{"compound": "monoclinic ScTa2Fe9", "space_group": "C2/m", "method": "HSEsol", "density of states within about 0.4 eV of the Fermi energy [states/eV per atom]": 0.391, "spin polarization near the Fermi level [%]": 5.55, "largest on-site spin moment [μB]": 2.800}
{"compound": "elpasolite Cs2NaUCl6", "method": "hybrid DFT (HSE06)", "calculated largest spacing between adjacent energy levels near the Fermi level [eV]": 2.947, "calculated energy gap between occupied and unoccupied states [eV]": 2.947, "largest on-site spin moment [μB]": 2.704}
{"compound": "tetragonal CaMg4Pd2", "space_group": "P42/mnm", "method": "DFT (r2SCAN)", "unit-cell parameter a [Å]": 8.166, "cell parameter along the c axis [Å]": 4.412}
{"compound": "monoclinic In3AlNP3", "space_group": "Cm", "system": "neutral V_P (site 6 of 6), 48-atom cell, chemical potentials of the pure elements", "method": "DFT-PBEsol", "ΔE_f [eV]": 1.8}
{"compound": "Sn2Si5", "space_group": "C2/m", "system": "P substituting for Si (site 2 of 5), 1 in 30", "method": "DFT-PBEsol", "calculated energy gap between occupied and unoccupied states [eV]": 0.000}
{"compound": "tetragonal MgZr2Sn (1 0 0) surface", "space_group": "I4/mmm", "system": "4.3 Å thick film", "method": "MS1", "calculated E_g [eV]": 0.0}
{"compound": "tetragonal WPtAu (1 0 0) surface", "space_group": "P4/nmm", "system": "9.7 Å thick film", "method": "EAM (force field)", "surface energy per unit area [J/m2]": 2.1}
{"compound": "YHOSe", "space_group": "P21/m", "system": "(100) surface, 10.3 Å film", "method": "r2SCAN+D3(BJ)", "calculated lowest direct band-gap energy E_dir [eV]": 2.978}
{"compound": "Ni2In-type MnCoGe", "system": "Ga_Ge, 1 out of 12", "method": "r2SCAN+rVV10", "remark": "doubtful: it includes the strain energy of another functional's geometry", "energy of substitution [eV]": -0.1}
{"compound": "YMnAlS4", "space_group": "Imma", "system": "neutral Y vacancy, 28-atom cell", "method": "DFT (LDA)", "remark": "not the ground state", "density of states within about 0.4 eV of the Fermi energy [states/eV per atom]": 0.300, "spin polarization near the Fermi level [%]": 56.30, "total magnetic moment per cell [μB]": 16.52, "largest on-site spin moment [μB]": 3.851}
{"compound": "Cu4ZnAl", "space_group": "C2/m", "method": "DFT-PBEsol", "atomic volume [Å³ per atom]": 12}
{"compound": "tetragonal Ti5NiGa4", "space_group": "P4/mmm", "method": "MACE-MPA-0 (machine-learned potential)", "atomic volume [Å³ per atom]": 15}
{"compound": "trigonal InGa2AlSe4", "space_group": "P3m1", "system": "Hg_Al (next to 1 In and 3 Se), 1 out of 6", "method": "r2SCAN+rVV10", "remark": "doubtful: it includes the strain energy of another functional's geometry", "energy of substitution [eV]": 1.5}
{"compound": "hexagonal Pd2Sn", "space_group": "P-62m", "system": "Pb_Sn (11-fold site), x_Pb = 16.7%", "method": "r2SCAN-L", "density of states within about 0.4 eV of the Fermi energy [states/eV per atom]": 0.295}
{"compound": "triclinic Cu2InAlS3Te", "space_group": "P1", "method": "hybrid DFT (HSE06)", "calculated E_g [eV]": 1.8}
{"compound": "Nb3Ir", "space_group": "Pm-3n", "system": "Pb substituting for Ir, 1 in 8", "method": "r2SCAN+SOC", "energy of substitution [eV]": 2.7}